formula	symmetry	case	theory	remark	result	measured
Ti5Cu	Cmmm	-	LDA	-	mean density of states in a window of roughly ±0.2 eV centred on E_F 1.537 states/eV per atom	-
Ga5AlP3N3	P3m1, no. 156	-	HISS	-	theoretical band gap E_g 0.15 eV	-
LaBiGa2O6	R3, no. 146	-	HSE06	without LO-TO splitting	highest optical phonon frequency at Γ 716 cm-1	-
tungsten sulfide tetrachloride (WSCl4)	P-1, no. 2	at 0.5 GPa	HSE06+D3(BJ)	-	theoretical minimum vertical band gap 2.726 eV	-
zinc monosulfide (ZnS)	P63mc, no. 186	at 10 GPa	r2SCAN	-	cell parameter a 3.682 Å; c-axis length 42.14 Å; calculated density 4.578 g cm⁻³; mean nearest-neighbour distance 2.255 Å; shortest bond length from S to its first coordination sphere 2.254 Å; first-shell S bond distance (max.) 2.259 Å	ZnS (phase not stated) at ambient pressure: density 4.1 g/cm³
RbKBaSrI6	R3	-	PBEsol	without LO-TO splitting	highest optical phonon frequency at Γ 119 cm-1	-
HfMnAu4	C2/m, no. 12	-	HISS	-	total magnetic moment per atom 0.78 μB per atom	-
VFeCoZn	F-43m	-	PBEsol+DMFT	-	largest long-lived d-shell local moment in the paramagnetic state 0.170 Bohr magnetons; largest instantaneous d-electron local moment 1.814 Bohr magnetons; quasiparticle mass renormalization 1.489	-
Sr2CuI6	C2/m, no. 12	-	PBEsol	-	mean density of states in a window of roughly ±0.2 eV centred on E_F 0.372 states/eV per atom; spin polarisation near the Fermi level -49.98 %; largest local spin magnetic moment μ_spin 0.304 Bohr magnetons	-
TaNi6Sn	P4/mmm	+2% biaxial strain in the (110) plane, other dimensions held	r2SCAN	-	mean nearest-neighbour distance 2.576 Å; shortest bond length from Sn to its first coordination sphere 2.592 Å; first-shell Sn bond distance (max.) 2.685 Å	-
K2ScSbTe4	P2/m, no. 10	-	PBEsol	doubtful	average high-frequency dielectric constant 10.74; orientationally averaged refractive index in the long-wavelength limit 3.277	-
Pt2AuCu	P4/mmm, no. 123	-	MACE-MPA-0 (machine-learned potential)	-	bulk modulus B_0 175 GPa	-
FrCsPb2F6	Fm-3m, no. 225	-2.4% (111) biaxial strain, out-of-plane dimension fixed	PBEsol	-	strain energy 8.286 meV per atom; mean in-plane stress σ_∥ (positive = tensile) -2.604 GPa	-
Ta3NbGa4	Cm, no. 8	-	PET-MAD-S 1.6 (machine-learned potential)	-	V/N 16.4 A^3/atom	-
CuAuGa2S4	I-4	-	PBEsol	-	formation energy from the elements -0.49 eV atom⁻¹	-
rutile hafnium(IV) oxide	-	+2% (001) biaxial strain	LDA	-	theoretical band gap E_g 3.71 eV	unstrained HfO2 (monoclinic, P21/c): band gap 5.7 eV